First-principles data

vdW-DF2 run on orthorhombic CoFe₃N₄ in Fmm2 (remark: doubtful: it includes the strain energy of another functional's geometry) finished: energy relative to the Pc ordering = -0.580 meV/atom